Simulation summary

According to ωB97M-V//PBE0-D3(BJ), the gas-phase reaction Ni(acac)2 + H2O → Ni(OH)(acac) + Hacac (acac: acetylacetonato) (remark: not checked against measurements; spin-contaminated; a ground state's spin is unsure) has a ΔH_rxn at 298 K of 108.7 kJ/mol, a ΔG_r at 298 K and 1 bar of 82 kJ/mol, a ΔG_r at 500 K and 1 bar of 64 kJ/mol and a ΔG_r at 700 K and 1 bar of 45 kJ/mol.
At the r2SCAN-D4//PBE0-D3(BJ) level, the gas-phase reaction GaH2Ph → GaH + C6H6 (remark: not checked against measurements) shows a ΔH_rxn at 298 K of 74.7 kJ/mol.